First-principles data

(010)-oriented Fe6PdNi5 surface (#65), 15.9-Å-thick slab by DFT-PBEsol -> mean NN distance 2.454 angstrom, geometric slab thickness excluding atomic radii 14.20 angstrom, separation of the closest pair of atoms 2.396 angstrom
NiCu2Al2, (0001) film, about 10 Å thick (on the ordered crystal's own axes), with Mg for the outermost Al by DFT-PBEsol -> mean NN distance 2.553 angstrom, geometric thickness (center to center of the outermost atoms) 8.365 angstrom, substituent–host NN distance in the slab 2.737 angstrom
(11-20)-oriented Ru3Ir3Co surface (#160), 6.7-Å-thick slab by DFT-PBEsol -> mean NN distance 2.520 angstrom, geometric slab thickness excluding atomic radii 5.120 angstrom, separation of the closest pair of atoms 2.400 angstrom
NbMoSe2Te2 (#8), sheet, 1L by r2SCAN+D3(BJ) -> mean NN distance 2.612 angstrom, geometric thickness (center to center of the outermost atoms) 3.526 angstrom, cell parameter a 3.514 angstrom, lattice parameter b 6.073 angstrom
(100)-oriented LaFeIrSi2 surface (#119), 10.2-Å-thick slab by DFT-r2SCAN (remark: doubtful) -> mean NN distance 2.488 angstrom, geometric slab thickness excluding atomic radii 8.546 angstrom, separation of the closest pair of atoms 2.298 angstrom
(001)-oriented Sc4TiO4Se4 surface (#12), 16.2-Å-thick slab by DFT-r2SCAN -> mean NN distance 2.229 angstrom, geometric slab thickness excluding atomic radii 15.14 angstrom, separation of the closest pair of atoms 1.917 angstrom
(11-20)-oriented Ir2Co3Ag surface (#156), 4.0-Å-thick slab by DFT-PBEsol -> mean NN distance 2.399 angstrom, geometric slab thickness excluding atomic radii 2.919 angstrom, separation of the closest pair of atoms 2.174 angstrom
BaPt2Ga2, (100) film, thickness ~9 Å, Sn replacing the outermost Ga atoms by DFT-PBEsol -> mean NN distance 2.652 angstrom, geometric thickness (center to center of the outermost atoms) 7.473 angstrom, substituent–host NN distance in the slab 2.618 angstrom